{"compound": "bare Ru(0001) versus methylated amorphous SiO2 (a model of SiOCH), with 2.8 Si-CH3 and 1.4 OH per nm²", "system": "initial uptake of bis(ethylcyclopentadienyl)ruthenium after the inhibitor 2,2,6,6-tetramethyl-3,5-heptanedione (enol) (100 Pa; a layer with a one-molecule gap in each cell wherever it stays), precursor at 10 Pa", "method": "transition-state theory on r²SCAN+rVV10 (no better than guessing on published processes)", "remark": "this method missed its lab check on sticking probabilities; first steps on ideal surfaces, not a film's selectivity; one patch of a glass that a learned potential made; the slab may have a lower form; this approach missed its lab check on selectivity; uptake on Ru(0001) is rough; uptake on SiOCH may be too high", "log10 of the Ru(0001)/SiOCH uptake rate ratio at 250 °C": 18.6, "log10 of the Ru(0001)/SiOCH uptake rate ratio at 350 °C": 15.4}